Simulation summary

MACE-MPA-0 (machine-learned potential) predicts that N2 Si1 Zn1 (space group R3m) has a bulk modulus B0 of 163 GPa. DFT (PBEsol) gives Al1 Lu1 Mg1 Y1 (space group F4̄3m) a bulk modulus B0 of 60 GPa. SevenNet-0 (machine-learned potential) gives Co4 Gd1 Mn1 (space group F4̄3m) (remark: not the ground state) a bulk modulus B0 of 117 GPa. r2SCAN meta-GGA predicts that HfZr2Nb6Mo3 (space group Cmmm) has a bulk modulus B0 of 156 GPa. DFT (PBEsol) gives Fe1 Mn2 Ni4 Pt2 (space group Immm) (remark: not the ground state) a bulk modulus B0 of 182 GPa. PET-MAD-S 1.6 (machine-learned potential) gives CaSc2PdPt (space group Cmcm) a bulk modulus B0 of 77 GPa. DFT (PBEsol) predicts that Ga1 In1 Pt5 (space group P4/mmm) has a bulk modulus B0 of 207 GPa. HSE06 hybrid DFT gives SrCaPt3Zn (space group R3m) a bulk modulus B0 of 108 GPa. PET-OMat-S (machine-learned potential) gives As1 Ba3 Br3 (space group Pm3̄m) a bulk modulus B0 of 24 GPa. PET-MAD-S 1.6 (machine-learned potential) gives Ag2 Cd1 Ge1 Te4 (space group I4̄) a bulk modulus B0 of 43 GPa. DFT-LDA gives Br1 H4 I1 Li2 O2 (space group Pmm2) a bulk modulus B0 of 29 GPa. PET-MAD-S 1.6 (machine-learned potential) predicts that PdPtBr6 (space group R-3) has a bulk modulus B0 of 38 GPa. DFT (PBEsol) gives GdLuCo2Si2 (space group Imma) a bulk modulus B0 of 105 GPa. PET-OMat-S (machine-learned potential) predicts that InGa2Al3As4Sb2 (space group Cm) has a bulk modulus B0 of 54 GPa. PET-MAD-S 1.6 (machine-learned potential) gives Pb1 Pt1 S1 (space group Pca2₁) a bulk modulus B0 of 103 GPa. DFT (PBEsol) predicts that Ta3N2 (space group R-3c) has a bulk modulus B0 of 319 GPa. PET-OMAD-S (machine-learned potential) gives As4 Sn1 Y3 (space group Pm3̄m) a bulk modulus B0 of 75 GPa. DFT (PBEsol) gives As1 H1 In1 Rb1 (space group P3m1) a bulk modulus B0 of 28 GPa. PET-MAD-S 1.6 (machine-learned potential) gives Re1 S8 Sn2 Zr1 (space group C2/m) a bulk modulus B0 of 42 GPa. PET-OMat-S (machine-learned potential) gives Al6NP2As3 (space group P3m1) a bulk modulus B0 of 79 GPa. rev-vdW-DF2 predicts that TaWCSe2 (space group P3m1) has a bulk modulus B0 of 68 GPa. DFT (PBEsol) predicts that Cd4 S3 Se2 Sr1 (space group Immm) has a bulk modulus B0 of 69 GPa. r2SCAN meta-GGA predicts that As1 In4 P2 Sb1 (space group P4̄2m) has a bulk modulus B0 of 58 GPa. DFT (PBEsol) gives F6 In1 Mo1 Zn1 (space group P312) a bulk modulus B0 of 36 GPa.